{"formula": "interstitial oxygen near the 4H-SiC(112̄0)/SiO₂ interface", "case": "3.5 Å past interface 1 into the amorphous SiO₂, for q = +1 bound to 1 O + 1 Si, for q = -2 bound to 2 Si", "xc": "DFT-r2SCAN", "remark": "one site in one model; a metastable level in HSE06; the defect moves or rebonds away from this site; not converged with the cell's size; its depth differs with its charge; the same calculation in HSE06 missed its lab check", "-1/-2 trap level above the valence band edge of 4H-SiC [eV]": 0.02}